Relaxed structures from a DFT study of the reaction Ge2H6(g) → Ge2H5* + H* (dissociative adsorption) at the two atoms of the upper terrace's last dimer (bare Si and bare Si) on otherwise H-covered Si(001)-2×1 with rebonded SB steps

They can include metastable forms and reference structures, such as a clean host or a free molecule. Learned potentials proposed many of the starting structures, and made any amorphous part.

A slab (Ge2H96Si204), relaxed in r2SCAN+rVV10 with the first 128 atoms held:
302
Lattice="15.3748 0 0 0 30.7495 0 0 0 27.5" pbc="T T F"
H 1.922 0.789 6
H 5.766 0.789 6
H 9.609 0.789 6
H 13.453 0.789 6
H 1.922 3.055 6
H 5.766 3.055 6
H 9.609 3.055 6
H 13.453 3.055 6
H 1.922 4.633 6
H 5.766 4.633 6
H 9.609 4.633 6
H 13.453 4.633 6
H 1.922 6.899 6
H 5.766 6.899 6
H 9.609 6.899 6
H 13.453 6.899 6
H 1.922 8.476 6
H 5.766 8.476 6
H 9.609 8.476 6
H 13.453 8.476 6
H 1.922 10.742 6
H 5.766 10.742 6
H 9.609 10.742 6
H 13.453 10.742 6
H 1.922 12.32 6
H 5.766 12.32 6
H 9.609 12.32 6
H 13.453 12.32 6
H 1.922 14.586 6
H 5.766 14.586 6
H 9.609 14.586 6
H 13.453 14.586 6
H 1.922 16.164 6
H 5.766 16.164 6
H 9.609 16.164 6
H 13.453 16.164 6
H 1.922 18.43 6
H 5.766 18.43 6
H 9.609 18.43 6
H 13.453 18.43 6
H 1.922 20.007 6
H 5.766 20.007 6
H 9.609 20.007 6
H 13.453 20.007 6
H 1.922 22.273 6
H 5.766 22.273 6
H 9.609 22.273 6
H 13.453 22.273 6
H 1.922 23.851 6
H 5.766 23.851 6
H 9.609 23.851 6
H 13.453 23.851 6
H 1.922 26.117 6
H 5.766 26.117 6
H 9.609 26.117 6
H 13.453 26.117 6
H 1.922 27.695 6
H 5.766 27.695 6
H 9.609 27.695 6
H 13.453 27.695 6
H 1.922 29.961 6
H 5.766 29.961 6
H 9.609 29.961 6
H 13.453 29.961 6
Si 1.922 1.922 6.968
Si 5.766 1.922 6.968
Si 9.609 1.922 6.968
Si 13.453 1.922 6.968
Si 1.922 5.766 6.968
Si 5.766 5.766 6.968
Si 9.609 5.766 6.968
Si 13.453 5.766 6.968
Si 1.922 9.609 6.968
Si 5.766 9.609 6.968
Si 9.609 9.609 6.968
Si 13.453 9.609 6.968
Si 1.922 13.453 6.968
Si 5.766 13.453 6.968
Si 9.609 13.453 6.968
Si 13.453 13.453 6.968
Si 1.922 17.297 6.968
Si 5.766 17.297 6.968
Si 9.609 17.297 6.968
Si 13.453 17.297 6.968
Si 1.922 21.14 6.968
Si 5.766 21.14 6.968
Si 9.609 21.14 6.968
Si 13.453 21.14 6.968
Si 1.922 24.984 6.968
Si 5.766 24.984 6.968
Si 9.609 24.984 6.968
Si 13.453 24.984 6.968
Si 1.922 28.828 6.968
Si 5.766 28.828 6.968
Si 9.609 28.828 6.968
Si 13.453 28.828 6.968
Si 0 1.922 8.327
Si 3.844 1.922 8.327
Si 7.687 1.922 8.327
Si 11.531 1.922 8.327
Si 0 5.766 8.327
Si 3.844 5.766 8.327
Si 7.687 5.766 8.327
Si 11.531 5.766 8.327
Si 0 9.609 8.327
Si 3.844 9.609 8.327
Si 7.687 9.609 8.327
Si 11.531 9.609 8.327
Si 0 13.453 8.327
Si 3.844 13.453 8.327
Si 7.687 13.453 8.327
Si 11.531 13.453 8.327
Si 0 17.297 8.327
Si 3.844 17.297 8.327
Si 7.687 17.297 8.327
Si 11.531 17.297 8.327
Si 0 21.14 8.327
Si 3.844 21.14 8.327
Si 7.687 21.14 8.327
Si 11.531 21.14 8.327
Si 0 24.984 8.327
Si 3.844 24.984 8.327
Si 7.687 24.984 8.327
Si 11.531 24.984 8.327
Si 0 28.828 8.327
Si 3.844 28.828 8.327
Si 7.687 28.828 8.327
Si 11.531 28.828 8.327
Si 0 3.843 9.63
Si 3.843 3.843 9.63
Si 7.687 3.843 9.63
Si 11.531 3.843 9.63
Si 3.866 11.526 9.616
Si 7.673 11.526 9.615
Si 11.556 11.524 9.611
Si 15.359 11.526 9.616
Si 3.863 26.911 9.615
Si 7.667 26.911 9.615
Si 11.551 26.911 9.615
Si 15.355 26.911 9.615
Si 3.87 15.381 9.673
Si 7.667 15.381 9.673
Si 11.546 15.38 9.675
Si 15.345 15.38 9.674
Si 3.878 19.218 9.712
Si 7.655 19.221 9.708
Si 11.564 19.22 9.709
Si 15.343 19.219 9.711
Si 3.868 23.057 9.668
Si 7.661 23.058 9.667
Si 11.556 23.058 9.668
Si 15.35 23.057 9.668
Si 0 7.715 9.791
Si 3.845 7.716 9.792
Si 7.684 7.715 9.792
Si 11.532 7.716 9.793
Si 3.845 30.719 9.794
Si 7.685 30.719 9.794
Si 11.533 30.719 9.794
Si 15.373 30.719 9.794
Si 1.922 3.843 10.944
Si 5.765 3.842 10.944
Si 9.609 3.839 10.944
Si 13.453 3.841 10.944
Si 1.925 11.496 10.869
Si 9.619 11.482 10.861
Si 9.608 23.068 10.948
Si 1.922 26.94 10.869
Si 9.609 26.947 10.867
Si 5.77 11.573 10.958
Si 13.456 11.573 10.957
Si 1.921 15.381 10.956
Si 9.604 15.377 10.975
Si 1.922 19.219 11.008
Si 9.609 19.233 11.001
Si 1.921 23.057 10.953
Si 5.765 26.859 10.957
Si 13.453 26.859 10.957
Si 5.77 15.43 11.079
Si 13.443 15.427 11.082
Si 5.764 23.013 11.071
Si 13.453 23.013 11.071
Si 9.606 7.745 11.23
Si 1.922 7.755 11.233
Si 5.763 7.771 11.241
Si 13.456 7.767 11.237
Si 5.769 19.223 11.176
Si 13.453 19.224 11.174
Si 1.922 30.679 11.233
Si 5.765 30.66 11.244
Si 9.609 30.681 11.232
Si 13.453 30.66 11.244
Si 1.923 13.392 12.162
Si 9.609 13.379 12.174
Si 1.921 25.044 12.161
Si 9.608 25.052 12.158
Si 5.764 13.465 12.338
Si 13.46 13.462 12.342
Si 1.92 17.27 12.307
Si 9.603 17.283 12.313
Si 1.921 21.169 12.305
Si 9.606 21.183 12.296
Si 5.765 24.97 12.338
Si 13.452 24.97 12.338
Si 1.922 2.009 12.428
Si 5.765 2.002 12.426
Si 9.609 2.008 12.429
Si 13.453 2.002 12.426
Si 1.922 5.676 12.429
Si 5.765 5.681 12.426
Si 9.608 5.671 12.427
Si 13.453 5.68 12.425
Si 1.923 9.846 12.523
Si 9.6 9.829 12.51
Si 13.462 9.861 12.55
Si 1.922 28.589 12.525
Si 9.609 28.595 12.522
Si 5.761 9.867 12.555
Si 5.768 17.278 12.564
Si 13.459 17.28 12.561
Si 5.766 21.171 12.556
Si 13.453 21.171 12.555
Si 5.764 28.56 12.557
Si 13.454 28.561 12.557
Si -0.001 2.637 13.642
Si 3.845 2.637 13.642
Si 7.685 2.635 13.642
Si 11.533 2.636 13.641
Si -0.001 5.047 13.642
Si 3.845 5.048 13.642
Si 7.685 5.046 13.641
Si 11.532 5.047 13.641
Si 0.067 13.127 13.573
Si 3.783 13.129 13.568
Si 7.741 13.105 13.568
Si 11.486 13.057 13.566
Si 0.062 25.305 13.567
Si 3.781 25.305 13.567
Si 7.749 25.315 13.565
Si 11.468 25.317 13.564
Si 0.025 10.627 13.736
Si 3.82 10.629 13.735
Si 7.702 10.612 13.733
Si 11.509 10.572 13.725
Si 0.023 27.804 13.736
Si 3.82 27.804 13.736
Si 7.711 27.81 13.733
Si 11.507 27.811 13.733
Si 0.118 17.182 13.814
Si 3.728 17.184 13.805
Si 7.802 17.207 13.827
Si 11.423 17.254 13.814
Si 0.115 21.258 13.805
Si 3.728 21.259 13.804
Si 7.804 21.28 13.801
Si 11.411 21.291 13.793
Si 10.635 15.083 14.519
Si 8.398 15.075 14.82
Si 0.722 15.064 14.9
Si 3.139 15.067 14.898
Si 0.711 23.372 14.901
Si 3.132 23.372 14.901
Si 8.398 23.389 14.9
Si 10.818 23.393 14.898
H 0 2.11 15.039
H 3.844 2.11 15.039
H 7.686 2.109 15.039
H 11.532 2.11 15.039
H -0.002 5.574 15.039
H 3.845 5.574 15.039
H 7.687 5.573 15.039
H 11.531 5.575 15.038
Si 0.716 19.222 14.986
Si 3.131 19.222 14.983
Si 8.395 19.26 14.995
Si 10.807 19.284 14.991
H 0.039 10.133 15.145
H 3.805 10.137 15.144
H 7.729 10.114 15.14
H 11.49 10.093 15.139
H 0.039 28.296 15.145
H 3.804 28.296 15.145
H 7.727 28.302 15.143
H 11.491 28.302 15.142
H 0.261 15.06 16.32
H 3.611 15.068 16.315
H 13.428 17.207 16.328
H 0.227 23.371 16.314
H 3.616 23.371 16.314
H 7.91 23.384 16.312
H 11.309 23.382 16.309
H 0.224 19.224 16.397
H 3.625 19.222 16.392
H 7.904 19.268 16.406
H 11.329 19.295 16.39
H 12.82 14.856 16.766
H 9.802 17.163 17.322
Ge 12.954 16.237 17.409
Ge 10.872 16.942 18.382
H 14.031 16.158 18.487
H 11.081 18.241 19.152
H 10.385 15.869 19.351

A slab (Ge2H96Si204), relaxed in r2SCAN+rVV10 with the first 128 atoms held:
302
Lattice="15.3748 0 0 0 30.7495 0 0 0 27.5" pbc="T T F"
H 1.922 0.789 6
H 5.766 0.789 6
H 9.609 0.789 6
H 13.453 0.789 6
H 1.922 3.055 6
H 5.766 3.055 6
H 9.609 3.055 6
H 13.453 3.055 6
H 1.922 4.633 6
H 5.766 4.633 6
H 9.609 4.633 6
H 13.453 4.633 6
H 1.922 6.899 6
H 5.766 6.899 6
H 9.609 6.899 6
H 13.453 6.899 6
H 1.922 8.476 6
H 5.766 8.476 6
H 9.609 8.476 6
H 13.453 8.476 6
H 1.922 10.742 6
H 5.766 10.742 6
H 9.609 10.742 6
H 13.453 10.742 6
H 1.922 12.32 6
H 5.766 12.32 6
H 9.609 12.32 6
H 13.453 12.32 6
H 1.922 14.586 6
H 5.766 14.586 6
H 9.609 14.586 6
H 13.453 14.586 6
H 1.922 16.164 6
H 5.766 16.164 6
H 9.609 16.164 6
H 13.453 16.164 6
H 1.922 18.43 6
H 5.766 18.43 6
H 9.609 18.43 6
H 13.453 18.43 6
H 1.922 20.007 6
H 5.766 20.007 6
H 9.609 20.007 6
H 13.453 20.007 6
H 1.922 22.273 6
H 5.766 22.273 6
H 9.609 22.273 6
H 13.453 22.273 6
H 1.922 23.851 6
H 5.766 23.851 6
H 9.609 23.851 6
H 13.453 23.851 6
H 1.922 26.117 6
H 5.766 26.117 6
H 9.609 26.117 6
H 13.453 26.117 6
H 1.922 27.695 6
H 5.766 27.695 6
H 9.609 27.695 6
H 13.453 27.695 6
H 1.922 29.961 6
H 5.766 29.961 6
H 9.609 29.961 6
H 13.453 29.961 6
Si 1.922 1.922 6.968
Si 5.766 1.922 6.968
Si 9.609 1.922 6.968
Si 13.453 1.922 6.968
Si 1.922 5.766 6.968
Si 5.766 5.766 6.968
Si 9.609 5.766 6.968
Si 13.453 5.766 6.968
Si 1.922 9.609 6.968
Si 5.766 9.609 6.968
Si 9.609 9.609 6.968
Si 13.453 9.609 6.968
Si 1.922 13.453 6.968
Si 5.766 13.453 6.968
Si 9.609 13.453 6.968
Si 13.453 13.453 6.968
Si 1.922 17.297 6.968
Si 5.766 17.297 6.968
Si 9.609 17.297 6.968
Si 13.453 17.297 6.968
Si 1.922 21.14 6.968
Si 5.766 21.14 6.968
Si 9.609 21.14 6.968
Si 13.453 21.14 6.968
Si 1.922 24.984 6.968
Si 5.766 24.984 6.968
Si 9.609 24.984 6.968
Si 13.453 24.984 6.968
Si 1.922 28.828 6.968
Si 5.766 28.828 6.968
Si 9.609 28.828 6.968
Si 13.453 28.828 6.968
Si 0 1.922 8.327
Si 3.844 1.922 8.327
Si 7.687 1.922 8.327
Si 11.531 1.922 8.327
Si 0 5.766 8.327
Si 3.844 5.766 8.327
Si 7.687 5.766 8.327
Si 11.531 5.766 8.327
Si 0 9.609 8.327
Si 3.844 9.609 8.327
Si 7.687 9.609 8.327
Si 11.531 9.609 8.327
Si 0 13.453 8.327
Si 3.844 13.453 8.327
Si 7.687 13.453 8.327
Si 11.531 13.453 8.327
Si 0 17.297 8.327
Si 3.844 17.297 8.327
Si 7.687 17.297 8.327
Si 11.531 17.297 8.327
Si 0 21.14 8.327
Si 3.844 21.14 8.327
Si 7.687 21.14 8.327
Si 11.531 21.14 8.327
Si 0 24.984 8.327
Si 3.844 24.984 8.327
Si 7.687 24.984 8.327
Si 11.531 24.984 8.327
Si 0 28.828 8.327
Si 3.844 28.828 8.327
Si 7.687 28.828 8.327
Si 11.531 28.828 8.327
Si 0 3.844 9.63
Si 3.843 3.844 9.63
Si 7.687 3.843 9.63
Si 11.53 3.844 9.63
Si 3.869 11.527 9.617
Si 7.673 11.526 9.616
Si 11.558 11.524 9.612
Si 15.359 11.526 9.616
Si 3.863 26.911 9.615
Si 7.668 26.911 9.615
Si 11.55 26.911 9.616
Si 15.355 26.911 9.616
Si 3.868 15.38 9.669
Si 7.66 15.381 9.669
Si 11.548 15.38 9.674
Si 15.346 15.38 9.672
Si 3.881 19.218 9.712
Si 7.657 19.219 9.71
Si 11.566 19.22 9.709
Si 15.343 19.219 9.711
Si 3.869 23.057 9.667
Si 7.663 23.057 9.667
Si 11.556 23.057 9.669
Si 15.349 23.057 9.669
Si -0.001 7.717 9.792
Si 3.846 7.718 9.795
Si 7.682 7.716 9.792
Si 11.529 7.718 9.795
Si 3.846 30.719 9.794
Si 7.685 30.719 9.794
Si 11.533 30.719 9.794
Si 15.373 30.719 9.794
Si 1.922 3.844 10.944
Si 5.765 3.844 10.945
Si 9.608 3.842 10.944
Si 13.452 3.842 10.944
Si 1.925 11.498 10.869
Si 9.621 11.487 10.862
Si 1.922 26.941 10.869
Si 9.609 26.942 10.868
Si 5.771 11.579 10.961
Si 13.456 11.578 10.958
Si 1.92 15.381 10.954
Si 9.601 15.381 10.962
Si 1.925 19.22 11.005
Si 9.613 19.226 11.004
Si 1.922 23.058 10.951
Si 9.609 23.06 10.952
Si 5.765 26.859 10.957
Si 13.453 26.857 10.958
Si 5.764 15.429 11.073
Si 13.446 15.427 11.079
Si 5.766 23.012 11.069
Si 13.452 23.009 11.074
Si 1.922 7.757 11.233
Si 5.765 7.779 11.247
Si 9.602 7.753 11.232
Si 13.454 7.772 11.239
Si 5.771 19.216 11.178
Si 13.454 19.22 11.175
Si 1.922 30.68 11.234
Si 5.765 30.66 11.244
Si 9.609 30.68 11.234
Si 13.453 30.659 11.244
Si 1.924 13.394 12.163
Si 9.588 13.385 12.162
Si 1.922 25.044 12.161
Si 9.608 25.047 12.16
Si 5.775 13.471 12.339
Si 13.452 13.468 12.345
Si 1.927 17.271 12.304
Si 9.589 17.276 12.307
Si 1.925 21.17 12.302
Si 9.606 21.173 12.302
Si 5.766 24.968 12.336
Si 13.452 24.968 12.339
Si 1.922 2.01 12.428
Si 5.765 2.003 12.426
Si 9.608 2.009 12.428
Si 13.453 2.003 12.426
Si 1.922 5.678 12.428
Si 5.765 5.684 12.426
Si 9.607 5.675 12.427
Si 13.453 5.682 12.426
Si 1.923 9.849 12.525
Si 9.585 9.842 12.519
Si 1.922 28.589 12.525
Si 9.608 28.591 12.524
Si 5.769 9.88 12.563
Si 13.455 9.869 12.552
Si 5.783 17.269 12.561
Si 13.455 17.275 12.561
Si 5.769 21.168 12.55
Si 13.451 21.165 12.56
Si 5.765 28.559 12.558
Si 13.453 28.559 12.558
Si 3.845 2.638 13.641
Si 7.685 2.637 13.642
Si 11.532 2.638 13.641
Si 15.373 2.638 13.641
Si 3.845 5.049 13.641
Si 7.685 5.047 13.642
Si 11.531 5.049 13.64
Si 15.373 5.049 13.641
Si 0.063 13.129 13.572
Si 3.789 13.134 13.563
Si 11.464 13.076 13.554
Si 7.751 13.172 13.591
Si 0.062 25.305 13.567
Si 3.782 25.305 13.565
Si 7.749 25.306 13.566
Si 11.467 25.309 13.567
Si 0.022 10.628 13.736
Si 3.822 10.635 13.735
Si 11.496 10.588 13.72
Si 7.7 10.663 13.744
Si 0.024 27.803 13.736
Si 3.82 27.803 13.736
Si 7.711 27.804 13.735
Si 11.506 27.806 13.735
Si 7.81 17.127 13.828
Si 0.121 17.188 13.808
Si 3.74 17.182 13.797
Si 11.411 17.225 13.804
Si 0.118 21.261 13.801
Si 3.734 21.261 13.798
Si 7.8 21.257 13.803
Si 11.41 21.27 13.805
Si 10.553 15.064 14.59
Si 0.731 15.069 14.891
Si 3.149 15.069 14.894
Si 0.715 23.373 14.9
Si 3.135 23.372 14.898
Si 8.395 23.372 14.899
Si 10.815 23.38 14.901
H -0.001 2.112 15.039
H 3.844 2.112 15.039
H 7.686 2.11 15.039
H 11.532 2.112 15.039
H 3.844 5.575 15.039
H 7.686 5.574 15.039
H 11.531 5.575 15.038
H 15.373 5.575 15.039
Si 0.734 19.229 14.977
Si 3.146 19.222 14.972
Si 8.371 19.207 14.972
Si 10.783 19.247 14.983
H 0.036 10.138 15.147
H 3.802 10.146 15.146
H 7.729 10.14 15.143
H 11.487 10.122 15.138
Si 8.269 15.061 15.091
H 0.039 28.294 15.146
H 3.804 28.294 15.145
H 7.726 28.296 15.145
H 11.491 28.298 15.145
H 0.266 15.071 16.313
H 3.62 15.071 16.312
H 11.191 15.056 16.327
H 13.667 17.507 16.327
H 0.23 23.369 16.313
H 3.619 23.37 16.312
H 7.909 23.373 16.312
H 11.301 23.377 16.314
H 0.257 19.24 16.393
H 3.633 19.223 16.385
H 7.898 19.229 16.39
H 11.283 19.233 16.392
H 13.248 13.723 16.577
Ge 12.401 14.747 17.32
Ge 13.441 16.877 17.693
H 14.768 16.694 18.413
H 11.709 14.106 18.519
H 12.502 17.741 18.521

A slab (Ge2H96Si204), relaxed in r2SCAN+rVV10 with the first 128 atoms held:
302
Lattice="15.3748 0 0 0 30.7495 0 0 0 27.5" pbc="T T F"
H 1.922 0.789 6
H 5.766 0.789 6
H 9.609 0.789 6
H 13.453 0.789 6
H 1.922 3.055 6
H 5.766 3.055 6
H 9.609 3.055 6
H 13.453 3.055 6
H 1.922 4.633 6
H 5.766 4.633 6
H 9.609 4.633 6
H 13.453 4.633 6
H 1.922 6.899 6
H 5.766 6.899 6
H 9.609 6.899 6
H 13.453 6.899 6
H 1.922 8.476 6
H 5.766 8.476 6
H 9.609 8.476 6
H 13.453 8.476 6
H 1.922 10.742 6
H 5.766 10.742 6
H 9.609 10.742 6
H 13.453 10.742 6
H 1.922 12.32 6
H 5.766 12.32 6
H 9.609 12.32 6
H 13.453 12.32 6
H 1.922 14.586 6
H 5.766 14.586 6
H 9.609 14.586 6
H 13.453 14.586 6
H 1.922 16.164 6
H 5.766 16.164 6
H 9.609 16.164 6
H 13.453 16.164 6
H 1.922 18.43 6
H 5.766 18.43 6
H 9.609 18.43 6
H 13.453 18.43 6
H 1.922 20.007 6
H 5.766 20.007 6
H 9.609 20.007 6
H 13.453 20.007 6
H 1.922 22.273 6
H 5.766 22.273 6
H 9.609 22.273 6
H 13.453 22.273 6
H 1.922 23.851 6
H 5.766 23.851 6
H 9.609 23.851 6
H 13.453 23.851 6
H 1.922 26.117 6
H 5.766 26.117 6
H 9.609 26.117 6
H 13.453 26.117 6
H 1.922 27.695 6
H 5.766 27.695 6
H 9.609 27.695 6
H 13.453 27.695 6
H 1.922 29.961 6
H 5.766 29.961 6
H 9.609 29.961 6
H 13.453 29.961 6
Si 1.922 1.922 6.968
Si 5.766 1.922 6.968
Si 9.609 1.922 6.968
Si 13.453 1.922 6.968
Si 1.922 5.766 6.968
Si 5.766 5.766 6.968
Si 9.609 5.766 6.968
Si 13.453 5.766 6.968
Si 1.922 9.609 6.968
Si 5.766 9.609 6.968
Si 9.609 9.609 6.968
Si 13.453 9.609 6.968
Si 1.922 13.453 6.968
Si 5.766 13.453 6.968
Si 9.609 13.453 6.968
Si 13.453 13.453 6.968
Si 1.922 17.297 6.968
Si 5.766 17.297 6.968
Si 9.609 17.297 6.968
Si 13.453 17.297 6.968
Si 1.922 21.14 6.968
Si 5.766 21.14 6.968
Si 9.609 21.14 6.968
Si 13.453 21.14 6.968
Si 1.922 24.984 6.968
Si 5.766 24.984 6.968
Si 9.609 24.984 6.968
Si 13.453 24.984 6.968
Si 1.922 28.828 6.968
Si 5.766 28.828 6.968
Si 9.609 28.828 6.968
Si 13.453 28.828 6.968
Si 0 1.922 8.327
Si 3.844 1.922 8.327
Si 7.687 1.922 8.327
Si 11.531 1.922 8.327
Si 0 5.766 8.327
Si 3.844 5.766 8.327
Si 7.687 5.766 8.327
Si 11.531 5.766 8.327
Si 0 9.609 8.327
Si 3.844 9.609 8.327
Si 7.687 9.609 8.327
Si 11.531 9.609 8.327
Si 0 13.453 8.327
Si 3.844 13.453 8.327
Si 7.687 13.453 8.327
Si 11.531 13.453 8.327
Si 0 17.297 8.327
Si 3.844 17.297 8.327
Si 7.687 17.297 8.327
Si 11.531 17.297 8.327
Si 0 21.14 8.327
Si 3.844 21.14 8.327
Si 7.687 21.14 8.327
Si 11.531 21.14 8.327
Si 0 24.984 8.327
Si 3.844 24.984 8.327
Si 7.687 24.984 8.327
Si 11.531 24.984 8.327
Si 0 28.828 8.327
Si 3.844 28.828 8.327
Si 7.687 28.828 8.327
Si 11.531 28.828 8.327
Si 0 3.844 9.63
Si 3.844 3.844 9.63
Si 7.687 3.844 9.63
Si 11.53 3.844 9.63
Si 3.872 11.527 9.618
Si 7.675 11.527 9.618
Si 11.559 11.524 9.612
Si 15.362 11.526 9.615
Si 3.863 26.911 9.615
Si 7.667 26.911 9.615
Si 11.55 26.911 9.616
Si 15.355 26.911 9.616
Si 3.869 15.381 9.67
Si 7.659 15.381 9.669
Si 11.547 15.379 9.673
Si 15.348 15.38 9.671
Si 3.88 19.217 9.714
Si 7.653 19.22 9.709
Si 11.564 19.22 9.709
Si 15.344 19.219 9.71
Si 3.867 23.057 9.668
Si 7.661 23.057 9.668
Si 11.556 23.057 9.668
Si 15.349 23.056 9.669
Si 0 7.716 9.792
Si 3.847 7.718 9.795
Si 7.682 7.716 9.792
Si 11.53 7.718 9.794
Si 3.845 30.719 9.794
Si 7.685 30.719 9.794
Si 11.533 30.719 9.794
Si 15.373 30.719 9.794
Si 1.922 3.843 10.944
Si 5.765 3.844 10.944
Si 9.608 3.843 10.944
Si 13.453 3.842 10.944
Si 1.928 11.497 10.869
Si 9.623 11.491 10.865
Si 9.608 23.062 10.95
Si 1.921 26.94 10.869
Si 9.608 26.943 10.868
Si 5.774 11.582 10.964
Si 13.459 11.575 10.955
Si 1.921 15.38 10.954
Si 9.6 15.383 10.962
Si 1.923 19.217 11.007
Si 9.608 19.229 11
Si 1.921 23.056 10.953
Si 5.765 26.858 10.957
Si 13.452 26.857 10.958
Si 5.764 15.429 11.078
Si 13.446 15.427 11.074
Si 5.763 23.01 11.071
Si 13.452 23.01 11.073
Si 1.923 7.757 11.233
Si 5.765 7.78 11.247
Si 9.603 7.755 11.232
Si 13.455 7.771 11.238
Si 5.769 19.213 11.181
Si 13.454 19.221 11.171
Si 1.922 30.679 11.234
Si 5.765 30.659 11.245
Si 9.609 30.68 11.234
Si 13.453 30.659 11.244
Si 1.928 13.393 12.163
Si 9.587 13.39 12.168
Si 1.921 25.043 12.161
Si 9.608 25.047 12.16
Si 5.78 13.472 12.346
Si 13.462 13.466 12.337
Si 1.924 17.268 12.307
Si 9.58 17.282 12.302
Si 1.921 21.167 12.304
Si 9.605 21.175 12.298
Si 5.764 24.967 12.337
Si 13.451 24.967 12.339
Si 1.922 2.009 12.428
Si 5.765 2.003 12.426
Si 9.609 2.01 12.428
Si 13.453 2.003 12.426
Si 1.922 5.677 12.428
Si 5.765 5.684 12.425
Si 9.607 5.676 12.427
Si 13.453 5.682 12.425
Si 1.925 9.848 12.525
Si 9.586 9.843 12.519
Si 13.459 9.867 12.55
Si 1.921 28.588 12.525
Si 9.608 28.591 12.524
Si 5.771 9.881 12.564
Si 5.782 17.267 12.57
Si 13.456 17.275 12.553
Si 5.764 21.166 12.552
Si 13.45 21.165 12.557
Si 5.765 28.558 12.559
Si 13.453 28.559 12.559
Si 11.476 13.069 13.542
Si 3.845 2.638 13.641
Si 7.685 2.637 13.642
Si 11.532 2.638 13.641
Si 15.373 2.638 13.641
Si -0.001 5.048 13.641
Si 3.845 5.049 13.641
Si 7.685 5.048 13.642
Si 11.531 5.049 13.64
Si 0.068 13.128 13.57
Si 3.79 13.134 13.567
Si 7.756 13.175 13.603
Si 0.061 25.304 13.567
Si 3.781 25.304 13.567
Si 7.748 25.306 13.566
Si 11.466 25.309 13.567
Si 0.025 10.628 13.735
Si 3.823 10.634 13.736
Si 11.5 10.585 13.717
Si 7.702 10.664 13.746
Si 0.023 27.803 13.736
Si 3.819 27.802 13.736
Si 7.71 27.804 13.735
Si 11.506 27.806 13.735
Si 7.812 17.122 13.837
Si 0.116 17.18 13.808
Si 3.734 17.179 13.803
Si 11.407 17.228 13.783
Si 0.114 21.257 13.804
Si 3.728 21.256 13.803
Si 7.799 21.258 13.798
Si 11.409 21.27 13.799
Si 10.578 15.062 14.581
Si 0.72 15.064 14.901
Si 3.142 15.066 14.903
Si 0.711 23.37 14.9
Si 3.132 23.369 14.9
Si 8.394 23.371 14.898
Si 10.814 23.378 14.899
H -0.001 2.112 15.039
H 3.844 2.112 15.039
H 7.686 2.11 15.039
H 11.531 2.113 15.039
H -0.002 5.575 15.039
H 3.844 5.575 15.039
H 7.686 5.574 15.039
H 11.531 5.576 15.038
Si 0.716 19.22 14.981
Si 3.131 19.217 14.98
Si 8.373 19.213 14.968
Si 10.788 19.246 14.978
H 0.037 10.136 15.144
H 3.803 10.142 15.146
H 7.731 10.136 15.143
H 11.492 10.125 15.137
Si 8.291 15.059 15.118
H 0.039 28.294 15.146
H 3.804 28.294 15.146
H 7.726 28.295 15.145
H 11.491 28.297 15.145
H 11.461 14.895 16.179
H 0.232 15.063 16.315
H 3.619 15.067 16.318
H 0.227 23.369 16.314
H 3.615 23.369 16.314
H 7.909 23.371 16.311
H 11.301 23.373 16.312
H 0.221 19.219 16.392
H 3.621 19.22 16.392
H 11.304 19.233 16.382
H 7.891 19.254 16.383
H 13.016 16.714 16.769
Ge 12.027 15.749 17.409
H 9.33 17.548 17.521
H 12.767 14.688 18.219
Ge 10.132 16.726 18.511
H 9.291 15.603 19.093
H 10.67 17.613 19.627
